crystal	symmetry	theory	remark	formation energy [eV/atom]	lab value
rhombohedral CuAl	#166	GGA-PBEsol	-	-0.1	CuAl (C2/m): formation enthalpy -9.8 kcal/mol (298 K)
rhombohedral Al2GaIn4P7	#160	GGA-PBE	doubtful: it includes the strain energy of another functional's geometry	-0.3	-
tetragonal ordered PbZr0.5Ti0.5O3	#123	SevenNet-0+D3(BJ) (machine-learned potential)	-	-2.4	-
triclinic Sb3As5O12	#1	PBEsol+D3	doubtful: it includes the strain energy of another functional's geometry	-1.3	-
orthorhombic Ga2InP3	#44	r²SCAN	-	-0.5	-
orthorhombic ordered Mg0.5Zn0.5Sn2O5	#38	revTPSS	doubtful: it includes the strain energy of another functional's geometry	-1.7	-
MoCrC2Te2	P2/m	PET-OMat-S (machine-learned potential)	-	0.7	-
ScAlO3	Pm-3m	DFT-LDA	doubtful: it includes the strain energy of another functional's geometry	-3.3	-
hexagonal MgSc2	#194	PET-MAD-S 1.6 (machine-learned potential)	-	0.1	-
PtCoSi4	R-3m	RPBE	doubtful: it includes the strain energy of another functional's geometry	-0.4	-
MgScTe2I	I-4m2	GGA-PBEsol	-	-0.9	-
tetragonal AlBiLa2O6	#123	DFT-LDA	doubtful: it includes the strain energy of another functional's geometry	-2.6	-
Ag2ZnGeS4	I-42m	r²SCAN	-	-0.5	Ag2ZnGeS4 (phase not stated): formation enthalpy -448.9 kJ/mol (298.15 K, from equilibrium with GeS, Ge and ZnS, extrapolated from about 500 K, EMF of galvanic cells)
rhombohedral Ge2Si3C3Sn2	#160	GGA-PBEsol	-	0.3	-
trigonal NbWSe3Te	#156	rev-vdW-DF2	-	-0.6	-
rhombohedral ordered Ga0.5Al0.125In0.375As	#160	MACE-MPA-0 (machine-learned potential)	-	-0.3	-